{"formula": "InY6La", "sg": "P4/mmm, no. 123", "xc": "r²SCAN", "logarithmic derivative of the magnetic moment with respect to volume": 0.81, "bulk modulus (K) [GPa]": 39.6}
{"formula": "RuNb3Ta2", "sg": "Cmmm, no. 65", "xc": "r²SCAN", "volume-normalised absorption cross-section of a small spherical particle in water over 400–700 nm [μm²/μm³]": 11, "volume-normalised absorption cross-section of a small spherical particle in water over 700–1350 nm [μm²/μm³]": 3.7}
{"formula": "Nb2Fe2BaO9", "sg": "Fmm2, no. 42", "xc": "r2SCAN+U", "Nb-site Vzz [×10²¹ V/m²]": 5.72, "EFG asymmetry (Nb)": 0.03, "size of the Nb NMR quadrupolar coupling CQ [MHz]": 44.3, "highest ν_NQR(Nb) [MHz]": 7.38}
{"formula": "Ga2AgSc8", "sg": "C2/m, no. 12", "xc": "r²SCAN", "Ga 4p electron count per atom (filled states)": 2.9, "mean energy of the filled gallium 4p states measured from the Fermi level [eV]": -2.03}
{"formula": "ScGe3Te6", "sg": "P21/m, no. 11", "xc": "r2SCAN+rVV10", "Sc-site Vzz [×10²¹ V/m²]": 0.85, "EFG asymmetry (Sc)": 0.18, "size of the Sc NMR quadrupolar coupling CQ [MHz]": 4.53, "highest ν_NQR(Sc) [MHz]": 0.966}
{"formula": "Heusler InAu2Y", "xc": "r²SCAN", "unscreened Drude plasma frequency ħω_p [eV]": 6.39, "lowest plasmon excitation energy [eV]": 12.13, "negative of the ratio of the real to the imaginary part of the permittivity at 633 nm": 1.6, "absorptance averaged over the solar spectrum in the opaque limit [%]": 28, "luminous transmittance of a 10 nm thick film [%]": 38, "avg. Im ε_inter for λ from 800 to 2500 nm": 40}
{"formula": "Al3PdCa", "sg": "I4mm, no. 107", "xc": "r²SCAN", "Ca 3d projected DOS at the Fermi level (states/eV per Ca atom)": 0.36, "Pd 4d projected DOS at the Fermi level (states/eV per Pd atom)": 0.17, "Al 3p projected DOS at the Fermi level (states/eV per Al atom)": 0.38}
{"formula": "CrCuO3", "sg": "C2/m, no. 12", "xc": "r2SCAN+U", "average volume per atom [Å3/atom]": 9.8}